Simulation summary

Formula	Space group	Method	Formation energy [eV per atom]
CoFe₃Si₄	No. 1	DFT (r2SCAN)	-0.34
ZrBe₄SrO₇	No. 186	DFT (r2SCAN)	-3.20